Simulation summary

According to LAK on r2SCAN geometries, an O atom (bonded to 2 Ga and 1 Zn; 3.31 Å from the defect) at interstitial H (charge +1; as a hydroxyl; nearest metals In at 2.6 Å, In at 2.6 Å, In at 2.6 Å, Zn at 2.7 Å and Zn at 3.0 Å) in amorphous InGaZnO4 (cooled at 3 K/ps) (remark: such values missed their lab check; a learned potential made the glass) has a ¹⁷O quadrupolar coupling constant C_Q of 4.82 MHz.

According to r2SCAN+rVV10, a single adsorbed silver atom on (111)-oriented iridium strained 1.5% in biaxial tension has a shortest distance to an Ir atom at the most stable adsorption site of 2.72 Å, an elevation above the unadsorbed surface's outermost atom at the energetically lowest site of 2.18 Å, a Bader charge in the most favourable adsorption site of 0.24 e, an adatom local spin magnetic moment, magnitude, by Hirshfeld analysis at the energetically most favourable site of 0.00 Bohr magnetons and a relative energy of the hcp site with respect to the fcc site of 0.040 eV.

At the ωB97X-D3(BJ) level, the product complex of the gas-phase protolysis ScHBr2 + H2 → ScH2Br + HBr (singlet) shows an interatomic distance R(Sc-Br) for the bond cleaved during the reaction of 2.78 Å, a MBO(Sc–Br) for the bond broken during the reaction of 0.35, an internuclear distance R(H-H) of the bond that undergoes scission of 4.01 Å, a Mayer bond order of the hydrogen–hydrogen bond that breaks during the reaction of 0.00, a d(Sc–H) for the bond formed by the reaction of 1.80 Å and a Mayer bond order (MBO) of the Sc–H bond created during the reaction of 0.96.

According to ωB97M-V/SMD//B3LYP-D4 with no outer waters, the aqueous conversion of [TiO(C2H4O2)2(H2O)3]²⁺ (distorted octahedral, singlet, ligand bound by 2 carboxyl O, protonated at carboxyl O ×2) to [Ti(C2H3O2)(C2H4O2)(OH)(H2O)3]²⁺ (pentagonal bipyramidal, singlet, ligand bound by 3 carboxyl O, protonated at carboxyl O) (balanced by liquid water; ligand, in any protonation state: acetate) (remark: not checked against measurements) has a change in standard Gibbs free energy at 25 °C of 7.3 kJ/mol.